Q: What does scalar-relativistic LDA give for a neutral Si atom interacting with a neutral Sc atom in vacuum (lowest electronic state found, spin-unrestricted) (remark: unlike r2SCAN's)?
A: The net number of unpaired electrons at 0.9 Å is 3.

Q: What does scalar-relativistic Hartree-Fock give for an isolated pair of neutral Zn and Xe atoms (lowest electronic state found, spin-unrestricted) (remark: unlike r2SCAN's)?
A: The net number of unpaired electrons at 0.6 Å is 2.